Calculated properties

According to TASK, an O vacancy near the interface of amorphous Al2O3 on β-Ga2O3(-201) (5.0 Å into the amorphous Al2O3 from interface 1, at a site bonded to 3 Al) (remark: one site in one model; shallow levels aren't counted; a lower structure may be missing) has a stable charge across the gap of β-Ga2O3 of 2 e.